Calculated properties

With optB88-vdW//r2SCAN+rVV10, we obtain for the reaction Mo(CO)6 → Mo(CO)5* + CO on amorphous WO3 with 4.1 OH/nm² (model of the native oxide on W) (in-plane cell area 1.46 nm²) (remark: r2SCAN+rVV10 missed its lab check on barriers; an approximate top, which may be no true saddle; one patch of a glass that a learned potential made) an activation barrier (from the adsorbed state) of 1.18 eV and a transition-state energy (relative to the separated reactants) of 0.46 eV.
With rev-vdW-DF2//r2SCAN+rVV10, we obtain for the etch step (*O)SiF3 + PF5(g) → *OPF4 + SiF4(g) (PF5 breaking the last Si-O back bond; once the site has reacted with 1 HF) on α-quartz SiO2(0001) with 9.7 geminal silanols per nm² (1.44 nm² cell) (remark: r2SCAN+rVV10 missed its lab check on barriers; the saddle covers only part of the step) an activation barrier (from the adsorbed state) of 3.09 eV and a transition-state energy (relative to the separated reactants) of 2.90 eV.
With rev-vdW-DF2//r2SCAN+rVV10, we obtain for the etch step Br2(g) → Br (held as an anion, near the surface but with no covalent bond to it) + Br (on its neighbour Si and the site's own Si), with the surface's Si-Si (the named bond) parted (the first reaction of Br2 near the Si-Si back bond of (*Si)2SiBr2; once the site has reacted with 1 Br2) on dimer-reconstructed Si(100)-(2×1) surface with each dimer atom capped by one Br (1.18 nm² slab cell) (remark: r2SCAN+rVV10 missed its lab check on barriers; another bond may react more easily; includes the strain of a crowded layer; one ligand starts as a bridge to another atom) an activation barrier (from the adsorbed state) of 1.57 eV, a transition-state energy (relative to the separated reactants) of 1.24 eV, a reverse barrier of 0.38 eV and an overall barrier (largest rise from any state to a later one) of 1.57 eV.
Calculations on the reaction toluidine → C7H8N* + H* (by C-H scission, on the surface's metal atoms; toluidine = p-toluidine) on clean TiN(100) surface (in-plane cell area 1.16 nm²) with RPBE//r2SCAN+rVV10 (remark: r2SCAN+rVV10 missed its lab check on barriers) yield an activation barrier (from the adsorbed state) of 1.57 eV and a transition-state energy (relative to the separated reactants) of 1.86 eV.
With HSE06-D3(BJ)//r2SCAN+rVV10, we obtain for the reaction H* + H* → H2(g) (recombinative desorption) at the two atoms of one dimer (Si-H and Si-H) on otherwise clean Si(001)-2×1, with one Ge atom in the nearest like top site that isn't bonded to the site (2.36 nm² cell) (remark: r2SCAN+rVV10 missed its lab check on barriers) an activation barrier of 2.43 eV and a reverse barrier (from the adsorbed products) of 0.51 eV.
Calculations on the reaction WOCl4 → WOCl3* + Cl* at a full inhibitor layer of butanethiol (bound by BuSH → C4H9* + S* + ½ H2; 2.7 per nm²) on bare W(110) surface (in-plane cell area 1.48 nm²) with r2SCAN+rVV10 (remark: not checked against measurements; an unconfirmed saddle; the adsorbed precursor is ionized, so this holds only at about one per cell; the inhibitors move aside, over an unknown barrier; the top may be a constrained point on the way into the layer) yield an activation barrier (from the adsorbed state) of 0.76 eV.
With RPBE//r2SCAN+rVV10, we obtain for the reaction H* + H* → H2(g) (recombinative desorption) at two neighbouring top atoms (Ga-H and Ga-H) on H-covered GaN(0001), with one In atom in the nearest like top site that isn't bonded to the site (0.75 ML H coverage, 1.05 nm² surface cell) (remark: r2SCAN+rVV10 missed its lab check on barriers) an activation barrier of 2.33 eV.
Calculations on the reaction N-H* + HfCl4 → N-HfCl3* + HCl on OH- and NH-terminated β-Si3N4(0001) (6.0 OH/nm², 6.0 NH/nm²) (in-plane cell area 1.50 nm²) with optB88-vdW//r2SCAN+rVV10 (remark: r2SCAN+rVV10 missed its lab check on barriers; a higher saddle may lie on the way; a lower path may exist; includes a surface proton's move; other bonds change too; the slab has a lower form) yield an activation barrier (from the adsorbed state) of 2.63 eV.
With RPBE//r2SCAN+rVV10, we obtain for the reaction Me* → CH2* + H* (ligand's decomposition on a metal; following CH4 → Me* + H) on bare Mo(110) surface (in-plane supercell area 1.12 nm²) an activation barrier of 0.69 eV and a reverse barrier of 0.80 eV.
With HSE06-D3(BJ)//r2SCAN+rVV10, we obtain for the reaction HfI4 → HfI3* + I* (with one of the surface's OH pulled off it and onto the Hf in the product's settled form) on Cu2O(100) with a bridging OH density of 5.6 nm⁻², as a model of the native oxide on Cu (in-plane cell area 1.43 nm²) (remark: r2SCAN+rVV10 missed its lab check on barriers; a lower path may exist; includes a rearrangement of the surface; the saddle covers only part of the step) an activation barrier (from the adsorbed state) of 0.38 eV.
Calculations on the reaction N-H* + GaMe3 → N-GaMe2* + CH4 (first ligand exchange) on (10-10) face of AlN with all outermost Al singly NH2-terminated and all outermost N singly H-terminated (A_cell = 0.93 nm²) with rev-vdW-DF2//r2SCAN+rVV10 (remark: r2SCAN+rVV10 missed its lab check on barriers) yield an activation barrier (from the adsorbed state) of 1.34 eV, a transition-state energy (relative to the separated reactants) of 0.46 eV and a reverse barrier (from the adsorbed products) of 1.13 eV.
With RPBE//r2SCAN+rVV10, we obtain for the etch step (*Ge)2(*GeH)GeH + HF(g) + H2O(g) → (*Ge)2GeHF + *GeH2 + H2O(g) (HF breaking the Ge-Ge dimer bond, with H2O as the proton's relay) on hydrogen-passivated Ge(100)-2×1 surface with one hydrogen atom on each dimer atom (A_cell = 1.28 nm²) (remark: r2SCAN+rVV10 missed its lab check on barriers) an activation barrier (from the adsorbed state) of 1.56 eV, a transition-state energy (relative to the separated reactants) of 1.34 eV and a reverse barrier (from the adsorbed products) of 1.33 eV.
Calculations on the reaction Si (adatom) + In (top layer) → Si (top layer) + In (adatom) (an adatom's exchange into the top layer) on bare InN(11-20) (in-plane supercell area 1.40 nm²) with r2SCAN+rVV10 (remark: not checked against measurements) yield an activation barrier of 0.08 eV and a reverse barrier of 2.50 eV.
With rev-vdW-DF2//r2SCAN+rVV10, we obtain for the reaction F* + H* → HF (ligand's removal by adsorbed hydrogen; following HF → F* + H*) on bare Ir(111) surface (in-plane supercell area 1.02 nm²) (remark: not checked against measurements) an activation barrier (from the start of the path) of 0.53 eV and a reverse barrier (from the adsorbed products) of 0.54 eV.
With r2SCAN+rVV10, we obtain for the reaction SiH2Cl2(g) → SiHCl2* + H* (dissociative adsorption) at the two atoms of one dimer (bare Si and bare Si) on clean Si0.75Ge0.25(001)-(2×1) surface, pseudomorphically strained to Si (−1.0% strain) (in-plane supercell area 2.36 nm²) (remark: this method missed its lab check on barriers; one random arrangement of the alloy) an activation barrier (from the adsorbed state) of 0.32 eV, a transition-state energy (relative to the separated reactants) of -0.08 eV, a reverse barrier of 2.33 eV and an overall barrier (largest rise from any state to a later one) of 0.32 eV.
Calculations on the reaction C5H13O2Si* + H* → C3H8 + C2H6O2Si* at a full inhibitor layer of trimethoxy(propyl)silane (bound by Si(nPr)(OMe)3 + H* → SiC5H13O2* + CH4O; 2.0 per nm²) on amorphous TiO2 film surface with an areal OH density of 4.1/nm² (in-plane cell area 1.46 nm²) with rev-vdW-DF2//r2SCAN+rVV10 (remark: r2SCAN+rVV10 missed its lab check on layers' densities and losses; a higher saddle may lie on the way; one patch of a glass that a learned potential made; other bonds change too) yield an activation barrier of 1.88 eV.
With ωB97M-V//r2SCAN+rVV10, we obtain for the reaction O-H* + InEt3 → O-InEt2* + C2H6 (first ligand exchange) on hydroxylated beta-Ga2O3 (010) surface with 5.8 terminal and 5.8 bridging OH groups per square nanometre (in-plane supercell area 1.37 nm²) (remark: r2SCAN+rVV10 missed its lab check on barriers) an activation barrier (from the adsorbed state) of 0.67 eV, a transition-state energy (relative to the separated reactants) of -0.67 eV, a reverse barrier (from the adsorbed products) of 1.76 eV and an overall barrier (largest rise from any state to a later one, desorption included) of 0.67 eV.
With ωB97M-V//r2SCAN+rVV10, we obtain for the ligand transfer F* + SiCl4 → Cl* + SiFCl3, which hands Cl to a top In atom (originally bonded to 3 O and 3 F) on In2O3(111) (bixbyite, Ia-3, fluorinated surface, 3.4 F/nm²) (1.78 nm² slab cell) (remark: r2SCAN+rVV10 missed its lab check on barriers) an activation barrier (from the adsorbed state) of 0.76 eV, a transition-state energy (relative to the separated reactants) of 0.23 eV, a reverse barrier (from the adsorbed products) of 1.77 eV and an overall barrier (largest rise from any state to a later one, desorption included) of 0.76 eV.
With HSE06-D3(BJ)//r2SCAN+rVV10, we obtain for the reaction C2H5S2* + H* → ethanedithiol at a full inhibitor layer of 1,2-ethanedithiol (bound by ethanedithiol + OH* → C2H5S2* + H2O; 2.7 per nm²) on amorphous Al2O3 film surface with an areal OH density of 7.2/nm² (in-plane cell area 1.11 nm²) (remark: r2SCAN+rVV10 missed its lab check on layers' densities and losses; one patch of a glass that a learned potential made; the reference surface relaxed to a lower form; the slab has a lower form) an activation barrier of 0.41 eV, a reaction energy (to the adsorbed products) of 0.13 eV, a reaction energy (to the separated products) of 1.37 eV and a desorption energy of the gaseous product of 1.24 eV.
Calculations on the reaction Ga(CH3)3(g) + H* → Ga(CH3)2* + CH4(g) (exchange with a surface group; the molecule's C atom bonds to the surface group's H atom, and the rest of the molecule stays on the surface) at a surface P atom on H-covered GaP(001), 2×2 reconstructed (1.18 nm² periodic cell with one H atom on every dimer) with ωB97M-V//r2SCAN+rVV10 (remark: not checked against measurements) yield an activation barrier (from the adsorbed state) of 1.48 eV, a transition-state energy (relative to the separated reactants) of 0.57 eV, a reverse barrier (from the adsorbed products) of 1.49 eV and an overall barrier (largest rise from any state to a later one, desorption included) of 1.48 eV.
Calculations on the reaction O-H* + Hf(MeCp)2Me2 → O-Hf(MeCp)2Me* + CH4 (Hf(MeCp)2Me2 = dimethylbis(methylcyclopentadienyl)hafnium) at a full inhibitor layer of aniline (bound by aniline + OH* → C6H6N* + H2O; 4.2 per nm²) on amorphous HfO2 with 6.7 OH per nm² (1.19 nm² cell) with optB88-vdW//r2SCAN+rVV10 (remark: not checked against measurements; crowded by its periodic images; from a constrained structure, not a true saddle; one patch of a glass that a learned potential made) yield an activation barrier (from the adsorbed state) of 5.15 eV.
With HSE06-D3(BJ)//r2SCAN+rVV10, we obtain for the reaction N2(g) → N2* (addition to dangling bonds; one N atom bonds to each site) at an atom of a step's edge and a top atom bonded to it (bare C and bare Si) on otherwise H-terminated 4H-SiC(0001) with bilayer steps (in-plane supercell area 2.62 nm²) (remark: r2SCAN+rVV10 missed its lab check on barriers) an activation barrier (from the adsorbed state) of 1.28 eV, a transition-state energy (relative to the separated reactants) of 1.02 eV, a reverse barrier of 0.19 eV and an overall barrier (largest rise from any state to a later one) of 1.28 eV.
With ωB97M-V//r2SCAN+rVV10, we obtain for the reaction HfCl4 → HfCl3* + Cl* on amorphous Ta2O5 with 4.7 OH per nm² (1.27 nm² cell) (remark: r2SCAN+rVV10 missed its lab check on barriers; an unconfirmed saddle; one patch of a glass that a learned potential made; the slab has a lower form) an activation barrier (from the adsorbed state) of 0.66 eV and a transition-state energy (relative to the separated reactants) of -1.71 eV.
Calculations on the etch step CHF3(g) → CHF2 (on 1 S) + F (on 2 Mo) (CHF3 breaking its C-F bond) on monolayer MoS2, with one top S in 16 missing (1.40 nm² slab cell) with r2SCAN+rVV10 (remark: not checked against measurements) yield an activation barrier (from the adsorbed state) of 1.54 eV, a transition-state energy (relative to the separated reactants) of 1.30 eV, a reverse barrier (from an intermediate) of 0.57 eV and an overall barrier (largest rise from any state to a later one) of 1.54 eV.